Simulation summary

Formula  System  Theory  Remark  Net s spin on the atom (in its PAW sphere) [electrons]  Net p spin on the atom (in its PAW sphere) [electrons]
InGaZnO₄ in a low-density amorphous state at 5.53 g/cm³  O atom (neighbours Zn at 1.87 Å (which has 3 O), Ga at 1.88 Å (4 O), In at 2.01 Å (5 O); 4.05 Å from the defect) at an O vacancy holding one H (charge 0; as H on metal; the missing O was bonded to 2 In, 1 Ga and 1 Zn; nearest metals Ga at 1.8 Å, In at 2.0 Å, In at 2.5 Å, Zn at 2.6 Å and In at 3.2 Å)  HSE06 on r²SCAN geometries  a learned potential made the glass; this form is never the stable one in HSE06  0.005  0.060